Calculated properties

## ordered Hf0.5Zr0.5InN2 [Imma, orthorhombic]
optB88-vdW results
remark: doubtful: it includes the strain energy of another functional's geometry
energy of mixing from HfInN2 and ZrInN2 in the P4/nmm structure: -1.575 meV/atom